Relaxed structures from a DFT study of the reaction ScCp3* → ScCp2* + (Cp)* on Al/Sc-terminated Al3Sc(111) precovered with 3.4 C2H5 per nm²

They can include metastable forms and reference structures, such as a clean host or a free molecule. Learned potentials proposed many of the starting structures, and made any amorphous part.

A slab (Al84C14H35Sc28), relaxed in rev-vdW-DF2 with the first 56 atoms held:
161
Lattice="15.3199 0 0 -7.66 13.2674 0 0 0 27.5" pbc="T T F"
Sc 0 0 6
Al 7.66 0 6
Al 2.736 0.948 6
Al 10.396 0.948 6
Sc 5.471 1.895 6
Al 13.131 1.895 6
Al 0.547 2.843 6
Al 8.207 2.843 6
Al 3.283 3.791 6
Sc 10.943 3.791 6
Al -1.641 4.738 6
Al 6.019 4.738 6
Sc 1.094 5.686 6
Al 8.754 5.686 6
Al -3.83 6.634 6
Al 3.83 6.634 6
Al -1.094 7.581 6
Sc 6.566 7.581 6
Al 1.641 8.529 6
Al 9.301 8.529 6
Sc -3.283 9.477 6
Al 4.377 9.477 6
Al -0.547 10.424 6
Al 7.113 10.424 6
Al -5.471 11.372 6
Sc 2.189 11.372 6
Al -2.736 12.32 6
Al 4.924 12.32 6
Al 6.019 0.316 8.364
Al 13.678 0.316 8.364
Al 1.094 1.264 8.364
Sc 8.754 1.264 8.364
Al 3.83 2.211 8.364
Al 11.49 2.211 8.364
Sc -1.094 3.159 8.364
Al 6.566 3.159 8.364
Al 1.641 4.107 8.364
Al 9.301 4.107 8.364
Sc 4.377 5.054 8.364
Al 12.037 5.054 8.364
Al -0.547 6.002 8.364
Al 7.113 6.002 8.364
Al 2.189 6.95 8.364
Sc 9.848 6.95 8.364
Al -2.736 7.897 8.364
Al 4.924 7.897 8.364
Sc 0 8.845 8.364
Al 7.66 8.845 8.364
Al -4.924 9.793 8.364
Al 2.736 9.793 8.364
Al -2.189 10.74 8.364
Sc 5.471 10.74 8.364
Al 0.547 11.688 8.364
Al 8.207 11.688 8.364
Sc -4.377 12.636 8.364
Al 3.283 12.636 8.364
Sc 12.078 0.622 10.739
Al 7.114 1.543 10.745
Al 4.962 3.447 10.72
Sc 7.694 4.387 10.724
Al 2.723 5.375 10.69
Al 10.393 5.366 10.74
Sc -2.184 6.355 10.709
Al 8.189 7.239 10.724
Al 6.039 9.154 10.736
Sc 8.781 10.103 10.741
Al 3.835 11.042 10.7
Sc -1.07 12.01 10.677
Al -6.06 12.961 10.737
Al 1.663 12.965 10.746
Al 4.313 0.564 10.83
Al -0.538 1.584 10.755
Sc 2.189 2.546 10.84
Al 9.832 2.48 10.821
Al 12.559 3.49 10.76
Al -0.056 4.384 10.809
Al 5.426 6.242 10.818
Al 0.573 7.266 10.754
Al -4.413 8.192 10.806
Sc 3.309 8.204 10.776
Al -1.604 9.156 10.848
Al 1.078 10.073 10.756
Al -3.795 11.03 10.773
Al 6.535 11.951 10.821
Al 3.434 3.988 12.985
Al 11.385 6.549 13.022
Sc 2.186 11.366 13.028
Al -5.433 11.533 13.029
Al 10.417 0.848 13.132
Sc 5.416 1.843 13.104
Al 13.167 2.059 13.077
Al 6.088 4.626 13.137
Al -1.725 4.783 13.1
Sc 1.089 5.633 13.086
Al 8.706 5.828 13.077
Sc 6.471 7.559 13.107
Al 4.394 9.639 13.078
Al 7.104 10.319 13.109
Al -2.686 12.194 13.147
Al 7.663 0.013 13.217
Sc 10.814 3.753 13.227
Al 1.596 8.496 13.226
Sc -3.324 9.393 13.238
Al -0.502 10.466 13.151
Sc 7.584 13.265 13.222
Al 8.171 2.774 13.301
Al -1.07 7.553 13.326
Al 9.235 8.523 13.325
Al 4.908 12.315 13.306
Al 2.708 0.969 13.356
Al 0.517 2.854 13.373
Al 3.783 6.66 13.363
C 3.784 1.412 15.138
C 4.848 7.163 15.132
H 4.875 1.675 15.193
C 9.084 3.287 15.172
C 0.846 3.966 15.161
H 0.991 5.081 15.19
H 5.895 7.563 15.206
C -1.726 8.186 15.206
C 10.035 9.145 15.158
C 5.85 12.802 15.168
H 0.105 0.673 15.313
H 10.783 4.696 15.346
H -4.317 9.692 15.273
H 11.262 2.948 15.378
H -2.573 8.894 15.352
H 9.303 9.939 15.401
H 12.852 0.35 15.517
H 3.29 2.329 15.504
H 8.352 4.038 15.519
H 4.235 8.018 15.477
H -0.851 8.78 15.522
H 7.922 12.151 15.507
H 8.81 2.319 15.627
H 1.804 3.585 15.554
H 5.468 11.862 15.606
C 10.47 3.677 15.68
C 7.26 13.016 15.709
H -1.252 3.965 15.82
H -2.645 6.276 15.811
H 5.333 5.152 15.876
H -3.596 12.625 15.864
H 10.583 7.173 15.955
C 3.577 0.296 16.176
C -0.259 3.657 16.185
C 4.734 6.03 16.166
C -1.907 7.009 16.175
C 9.962 8.042 16.224
H 2.507 0.078 16.317
H 3.69 5.695 16.268
H -0.955 6.472 16.3
H 8.928 7.677 16.328
H -0.311 2.58 16.4
H 10.53 3.717 16.779
H 7.276 13.179 16.798
H -0.08 4.175 17.143
H 3.992 0.579 17.158
H 5.078 6.36 17.161
H -2.235 7.346 17.174
H 10.296 8.4 17.213
